DFT results

| Formula | Symmetry | Case | Method | Remark | Result |
|---|---|---|---|---|---|
| reaction Si3H8* → SiH3SiHSiH3* + H* on Ru/Si-terminated CsCl-type RuSi(110) precovered with 7.2 Cl per nm² | - | lateral cell area: 0.97 nm² | rev-vdW-DF2 | not checked against measurements; the surface itself rearranges; the layer rearranges into a higher form than its reference, and a lower one may exist; it may split as it lands; an adsorbate has partly split; an adsorbed state may be short-lived | energy change of the surface reaction, each species adsorbed on its own 0.22 eV |
| zinc blende CdTe | F-43m | Mo substituting for Cd, μ_tot(q = +1) = 3 μB, μ_tot(q = 0) = 4 μB | r²SCAN + one-dimensional multiphonon theory with HSE06 coupling | from an extrapolated curve; other routes probably dominate; such values missed their lab check badly, and real capture can be far faster | electron capture cross-section σn at 300 K via direct multiphonon emission, defect charge q = +1 before capture 2.1e-19 cm² |
| wurtzite Al0.67Sc0.33N(0001) film sandwiched between two Al(111) electrodes under short-circuit boundary conditions | - | 8 cation planes thick, ordered alloy with zigzag chains of the rarer cation, fcc Al strained to fit the film, abrupt single-domain model, polarized from bottom to top, with one N vacancy in the layer of cation plane 4 from the bottom, one per 55 Å², neutral cell, planes counted from the interface that the polarization points away from | r²SCAN+rVV10 | not checked against measurements; an electrode reconstructed | DOS at the Fermi level in cation layer 1 0.049 per eV per cation; DOS at the Fermi level in cation layer 2 0.0068 per eV per cation; DOS at the Fermi level in cation layer 3 0.0016 per eV per cation; DOS at the Fermi level in cation layer 4 0.0016 per eV per cation; DOS at the Fermi level in cation layer 5 0.00031 per eV per cation; DOS at the Fermi level in cation layer 6 0.00088 per eV per cation |
| non-crystalline SiO2 of normal mass density from a bond-switching simulation | - | reaction Si-O + HBr → Si-Br + H-O of one molecule with one Si-O bond, for one 1.62 Å Si–O bond chosen for its low-energy transition state, attacked Si coordinated by 4 O, leaving O by 2 Si, Si–O–Si angle 122° | transition-state theory on r²SCAN+rVV10 | not checked against measurements; the glass is a bond-switching model; may be several orders of magnitude too high; rough, as the saddle's unstable mode wasn't resolved; the attacked bond doesn't fully break; no tunnelling or back reaction | intrinsic rate constant at 25 °C with the molecule in place at the bond (log10 of the value in s⁻¹) 5.0; log10 of the reaction rate per bond in s⁻¹ at 25 °C, in equilibrium with the gas at 1 bar -5.6 |
| PbF2 bulk phase | Fm-3m | etch reaction PbF2(s) + 2 pyridine(g) → PbF2(py)2(g) (py = pyridine) | ωB97M-V//r²SCAN+rVV10 | only r2SCAN+rVV10 has a lab check's verdict | energy change of the overall reaction per etched atom 1.00 eV |
| unmodified palladium (111) | - | ordered monolayer of the phosphonic acid C10H6F17O3P (R-PO(OH)2 → RPO3H* + ½ H2, R = 1H,1H,2H,2H-perfluorodecyl) | rev-vdW-DF2 | not checked against measurements; r2SCAN+rVV10's magnetism here may be an artefact; a small difference, which magnifies errors; at one density or more, without spin, though the layer may be magnetic | grafting energy per additional molecule between grafting densities of 2.54 and 3.05 nm⁻² (negative = favourable) -2.1 eV |
| clean Ge(100)-p(2×2) with buckled dimers | - | reaction InMe2* → InMe* + Me* (further dissociation; following InMe3 → InMe2* + Me*; the grafted In is bonded to two Ge of the surface), lateral cell area of 1.28 nm² | transition-state theory on r²SCAN+rVV10 | not checked against measurements | lg(k/s⁻¹) at 100 °C 7.9; lg(k/s⁻¹) at 200 °C 8.9; lg(k/s⁻¹) at 300 °C 9.6; lg(k/s⁻¹) at 400 °C 10.0 |
| the reaction Ti(CH3CH(CH3)O)* → Ti(CH3CH(CH2)O)* + H* on Si/Ti-terminated C54-TiSi2(131) (axes a < b < c) | - | - | RPBE//rev-vdW-DF2 | the barrier may be too low, as DFT didn't follow the whole path | reaction barrier measured from the adsorbed reactant 0.68 eV |